First-principles data

Hg2S3Te2Zn3 (#160) / DFT (PBEsol) / ΔHf -0.38 eV per atom
GaAl2P2Sb (I-4m2) / TM / ΔHf -0.25 eV per atom
BeBi4CdSi2 (#82) / hybrid DFT (HSE06) / ΔHf 0.26 eV per atom
magnesium cadmium zinc telluride MgCd2ZnTe4 (#160) / PET-OMat-S+D3(BJ) (machine-learned potential) / ΔHf -0.46 eV per atom